(101) face of α-cristobalite (SiO$_2$) bearing 4.9 single silanols (≡Si–OH) per square nanometre, reaction O-SiH3* + O → O-SiH2* + OH (hydrogen abstraction by a radical; following O-H* + SiH3(NiPr2) → O-SiH3* + HNiPr2; the grafted Si is bonded to one O of the surface), 1.63 nm² supercell / r2SCAN+rVV10 / change in the cell's outward dipole (after the step, with any gaseous product gone, from the surface before the step) -0.02 e Å
H-covered Si(110) with one adatom bound to each topmost Si, etch step (*Si)(*SiH)SiH2 + H(g) → (*Si)SiH3 + *SiH• (H• breaking the Si-Si chain bond; once the site has reacted with 1 H2), 1.25 nm² surface cell / r2SCAN+rVV10 / change in the cell's outward dipole (with the products adsorbed, from the surface before the step) 0.01 e Å
Si$_{0.5}$Ge$_{0.5}$(100) with Si–OH and Ge–H on every dimer, alternating between the two sides of the row, etch step (*GeH)(*Si)2Si(OH) + HF(g) + HF(g) → (*GeH)(*Si)SiF(OH) + *SiH + HF(g) (HF breaking the Si-Si back bond, with a second HF as the proton's relay), 1.22 nm² surface cell, reaction at Si breaking its 2.35 Å bond, initial-state bond distances 1.66 Å (O), 2.35 Å (Si), 2.36 Å (Si) and 2.47 Å (Ge) / r2SCAN+rVV10 (remark: one random arrangement of the alloy) / change in the cell's outward dipole (after the step, with any gaseous product gone, from the surface before the step) -0.15 e Å
otherwise H-covered AlN(0001), reaction N2H4(g) + C2H5* → N2H3* + C2H6(g) (exchange with a surface group; the molecule's H atom bonds to the surface group's C atom, and the rest of the molecule stays on the surface) at a surface Al atom, H on three top atoms in four, a neighbouring Al bears H, 1.00 nm² cell / r2SCAN+rVV10 (remark: the surface rearranged as it relaxed) / change in the cell's outward dipole (at the transition state, from the surface before the step) 0.52 e Å / change in the cell's outward dipole (after the step, with any gaseous product gone, from the surface before the step) 0.20 e Å